Computed values

kotulskite (PdTe), (11-20) surface, t_film = 6.2 Å by HSE -> theoretical energy band gap 0.00 eV; vs measured: bulk PdTe (NiAs type, P63/mmc): band gap = 0 eV (a metal, no gap)
hexagonal PtSn, Cu_{Sn} defect, 1/16 substitution by WC -> D(E) averaged from about 0.4 eV below to about 0.4 eV above E_F 0.367 states/eV per atom
HgPb₂Br₄(1 1 0) surface [C2/m, #12], t_film = 4.2 Å by HSE -> VBM depth below vacuum 6.80 eV
HfZrTi₂Si₈ [Pmm2, #25], neutral Zr_{Hf} defect, 48 atoms per supercell, pure elements as reference by GGA-PBEsol -> defect formation energy -0.27 eV
RuPtNi2Al2 [P4mm] by HISS -> D(E) averaged from about 0.4 eV below to about 0.4 eV above E_F 0.525 states/eV per atom
BaAgHgGa₃ [P6₃/mmc, #194] by r2SCAN-L (remark: doubtful: it includes the strain energy of another functional's geometry) -> E_form -0.21 eV/atom
Y₄Ni₂SnGe₄ [P-1, #2], Ga_{Ge} defect (8-fold site), 1/12 substitution by HSE -> substitution energy E_sub 0.13 eV
BaCa2Mg2Sn2 [R-3m] by MACE-MPA-0 (machine-learned potential) -> lowest optical phonon frequency at Γ (imaginary shown as negative) 50.85 1/cm
NaLuSO [Fdd2, #43] by r²SCAN (remark: doubtful: the cell's symmetry or starting geometry may have kept it from a lower structure) -> average volume per atom 17.0 Å^3/atom
Nb8RuIr3Co12 [R-3m] by SevenNet-l3i5 (machine-learned potential) -> average volume per atom 13.7 Å^3/atom
WHg₂TlF₆(0 1 0) surface [Immm, #71], t_film = 7.8 Å by OFR2 (remark: doubtful: it includes the strain energy of another functional's geometry) -> surface energy σ 0.10 J m-2
Sr2IrNi [R3m] by HSE12s -> D(E) averaged from about 0.4 eV below to about 0.4 eV above E_F 0.592 states/eV per atom
MgPd₅Al₄(1 1 0) surface [P4/mmm, #123], t_film = 6.4 Å by r²SCAN -> WF 4.64 eV
ScHfRuCo(1 1 0) surface [P4mm, #99], t_film = 6.7 Å by MACE-MPA-0 (machine-learned potential) -> surface energy σ 1.90 J m-2
TiSn3S2Se6 [P3m1], Al substituting for Ti, 1 in 4 by MACE-MPA-0+D3(BJ) (machine-learned potential) -> substitution energy E_sub 1.40 eV
Sr2Zn4GaSn3 [P-4m2], neutral Sr vacancy, 30-atom cell, from the pure elements by TM (remark: doubtful: it includes the strain energy of another functional's geometry) -> defect formation energy 3.33 eV
GdVO4 [I41/amd], Eu substituting for Gd, 1 in 6 by HSE (remark: doubtful) -> theoretical largest E_g near the Fermi energy 2.770 eV
Ga₃AlAs₃Sb(11-20) surface [R3m, #160], t_film = 4.1 Å by r²SCAN -> E_vac − E_CBM 3.62 eV
Sr₂Ag₂In [C2/c, #15] by r²SCAN -> theoretical energy band gap 0.00 eV
In₈N₅As₃ [P3m1, #156], Sn_{In} defect (site 2 of 8), 1/24 substitution by r2SCAN+rVV10 -> D(E) averaged from about 0.4 eV below to about 0.4 eV above E_F 0.102 states/eV per atom
Co₂NiAgAl₄(1 0 0) surface [Cmmm, #65], t_film = 6.0 Å by HSE -> theoretical energy band gap 0.00 eV
LaLuO₃ [C2/m, #12] by r²SCAN -> bulk elastic modulus 130 GPa
cabriite (Pd₂CuSn) by r2SCAN+rVV10 -> E_form -0.35 eV/atom
Fe₄PtPd₃ [Cmmm, #65], neutral Pd_{Fe} defect, 32 atoms per supercell by r²SCAN -> D(E) averaged from about 0.4 eV below to about 0.4 eV above E_F 0.631 states/eV per atom, spin polarization near the Fermi level -59.70 %, total magnetic moment per cell 53.72 μB, maximum local spin moment 3.352 μB
Ta₂NbGa₂(1 0 0) surface [P4/mbm, #127], t_film = 3.4 Å by DFT-LDA (remark: doubtful: it includes the strain energy of another functional's geometry) -> surface energy σ 2.78 J m-2
As₂Se₃ [C2/m, #12], neutral Va_{As} defect (3-fold site), in the arsenic-rich limit, using a cell of 30 atoms by rev-vdW-DF2 (remark: doubtful: the cell's symmetry or starting geometry may have kept it from a lower structure) -> defect formation energy 2.06 eV
CrRuIr₆ [P4/mmm, #123], Co_{Ru} defect, 1/4 substitution by r²SCAN (remark: doubtful) -> total magnetic moment per cell 9.452 μB
Ti₃InS₆(11-20) surface [R-3, #148], t_film = 8.7 Å by GGA-PBEsol -> surface energy σ 0.49 J m-2
MoSeTe [P-3m1, #164], neutral Va_{Te} defect (site 2 of 2), 36 atoms per supercell by r2SCAN+rVV10 -> average outward displacement of the defect's nearest neighbors 0.080 Å, maximum displacement of a host atom from its unrelaxed position 0.167 Å
Hf₄NbC₂N₃(0 1 0) surface [Cm, #8], t_film = 6.8 Å by HSE12s -> theoretical energy band gap 0.00 eV
PbZnSeTe, sheet by HISS -> theoretical largest E_g near the Fermi energy 2.261 eV, theoretical gap between the highest occupied and lowest unoccupied levels 2.261 eV
YSI [Pmmn, #59], isolated sheet, 2 layers thick by r2SCAN+D3(BJ) -> cleavage energy 0.19 J m-2